DFT results

1. La<sub>2</sub>Mg<sub>4</sub>IrCu (space group Amm2): r2SCAN DOS(E<sub>F</sub>) (with SOC) 0.50 per eV per atom, spin-orbit-corrected cohesive energy E<sub>coh</sub> 3.44 eV/atom
2. Li<sub>3</sub>Cd<sub>2</sub>PtO<sub>6</sub> (space group C2/m): r2SCAN DOS(E<sub>F</sub>) (with SOC) 0.51 per eV per atom
3. Cs4Pa3Si4O17 (space group C2/m): r2SCAN DOS(E<sub>F</sub>) (with SOC) 0.39 per eV per atom
4. Rb<sub>2</sub>Ni<sub>2</sub>PuS<sub>4</sub> (space group C2/m): r2SCAN DOS(E<sub>F</sub>) (with SOC) 0.47 per eV per atom
5. Hf2Mn3Si4 (space group P21/c): r2SCAN DOS(E<sub>F</sub>) (with SOC) 0.47 per eV per atom, spin-orbit-corrected cohesive energy E<sub>coh</sub> 5.06 eV/atom
6. Mg<sub>7</sub>Ag<sub>2</sub>Au<sub>2</sub> (space group Imm2): r2SCAN DOS(E<sub>F</sub>) (with SOC) 0.30 per eV per atom
7. NdOs<sub>4</sub>Sb<sub>12</sub> (space group Im-3): r2SCAN DOS(E<sub>F</sub>) (with SOC) 0.58 per eV per atom
8. Ta<sub>2</sub>VFe<sub>3</sub> (space group R-3m): r2SCAN DOS(E<sub>F</sub>) (with SOC) 0.78 per eV per atom, spin-orbit-corrected cohesive energy E<sub>coh</sub> 5.71 eV/atom
9. Ba<sub>4</sub>SrAl<sub>5</sub>Sn (space group P-6m2): r2SCAN DOS(E<sub>F</sub>) (with SOC) 0.24 per eV per atom
10. BaZnAm<sub>2</sub>S<sub>5</sub> (space group I4/mcm): r2SCAN DOS(E<sub>F</sub>) (with SOC) 0.92 per eV per atom
11. Pt<sub>2</sub>SnTe<sub>3</sub> (space group P-3m1): r2SCAN+rVV10 DOS(E<sub>F</sub>) (with SOC) 0.39 per eV per atom
12. Au<sub>2</sub>SiTe<sub>4</sub> (space group I-42m): r2SCAN+rVV10 DOS(E<sub>F</sub>) (with SOC) 0.50 per eV per atom
13. Sr<sub>2</sub>Pt<sub>4</sub>Zn<sub>3</sub>Al (space group P-4m2): r2SCAN DOS(E<sub>F</sub>) (with SOC) 0.36 per eV per atom
14. Sc<sub>4</sub>InSnC<sub>2</sub> (space group P-6m2): r2SCAN DOS(E<sub>F</sub>) (with SOC) 0.20 per eV per atom
15. YPt2Au (space group P4/mmm): r2SCAN DOS(E<sub>F</sub>) (with SOC) 0.20 per eV per atom
16. ScHf<sub>2</sub>Rh<sub>5</sub> (space group Pbam): r2SCAN DOS(E<sub>F</sub>) (with SOC) 0.63 per eV per atom, spin-orbit-corrected cohesive energy E<sub>coh</sub> 6.21 eV/atom
17. BaIr2 (space group P6/mmm): r2SCAN DOS(E<sub>F</sub>) (with SOC) 1.03 per eV per atom
18. Cu<sub>3</sub>Au<sub>4</sub>Al<sub>2</sub> (space group C2/m): r2SCAN DOS(E<sub>F</sub>) (with SOC) 0.27 per eV per atom
19. YMgPt<sub>2</sub>Al<sub>2</sub> (space group P-3m1): r2SCAN DOS(E<sub>F</sub>) (with SOC) 0.47 per eV per atom, spin-orbit-corrected cohesive energy E<sub>coh</sub> 4.91 eV/atom
20. CuNiIrS4 (space group Imma): r2SCAN DOS(E<sub>F</sub>) (with SOC) 0.29 per eV per atom, spin-orbit-corrected cohesive energy E<sub>coh</sub> 4.28 eV/atom
21. TiPt9Al2 (space group P4/mmm): r2SCAN DOS(E<sub>F</sub>) (with SOC) 0.52 per eV per atom, spin-orbit-corrected cohesive energy E<sub>coh</sub> 5.63 eV/atom
22. Ag<sub>3</sub>Au<sub>2</sub> (space group Immm): r2SCAN DOS(E<sub>F</sub>) (with SOC) 0.25 per eV per atom
23. skutterudite LaOs<sub>4</sub>P<sub>12</sub>: r2SCAN DOS(E<sub>F</sub>) (with SOC) 0.35 per eV per atom, spin-orbit-corrected cohesive energy E<sub>coh</sub> 5.15 eV/atom
24. Ba<sub>6</sub>Au<sub>3</sub>O (space group Cmc2<sub>1</sub>): r2SCAN DOS(E<sub>F</sub>) (with SOC) 0.73 per eV per atom
25. RhPt (space group I4<sub>1</sub>/amd): r2SCAN DOS(E<sub>F</sub>) (with SOC) 1.49 per eV per atom, spin-orbit-corrected cohesive energy E<sub>coh</sub> 5.24 eV/atom
26. Y<sub>3</sub>Mg<sub>3</sub>CuAuZn (space group P-6): r2SCAN DOS(E<sub>F</sub>) (with SOC) 0.78 per eV per atom
27. La<sub>4</sub>Si<sub>2</sub>Sb (space group I-42d): r2SCAN DOS(E<sub>F</sub>) (with SOC) 0.93 per eV per atom
28. NiTe (space group R3m): r2SCAN DOS(E<sub>F</sub>) (with SOC) 0.54 per eV per atom
29. SrCuBiAs (space group P4/nmm): r2SCAN+rVV10 DOS(E<sub>F</sub>) (with SOC) 0.49 per eV per atom
30. LaPdTe (space group P-6m2): r2SCAN+rVV10 DOS(E<sub>F</sub>) (with SOC) 0.85 per eV per atom
31. IrZn<sub>8</sub>Ga<sub>2</sub> (space group C2/m): r2SCAN DOS(E<sub>F</sub>) (with SOC) 0.26 per eV per atom
32. Ba<sub>2</sub>Au<sub>7</sub>Zn (space group P-4m2): r2SCAN DOS(E<sub>F</sub>) (with SOC) 0.32 per eV per atom